With r2SCAN+U, we obtain for a (01-12)-oriented rhombohedral Zn2FeAl3O8 surface (R-3m, No. 166) (outermost layer a half-occupied layer of Al2O4, subsurface Zn) a γ_surf of 1.45 J/m^2.
With r2SCAN with HSE06 band edges, we obtain for a substitutional holmium impurity at the zirconium site in tetragonal ZrGeO4 (I41/a, No. 88) (remark: further charges may be stable) an emission FWHM at 300 K for electron capture in charge state 0 of 0.66 eV.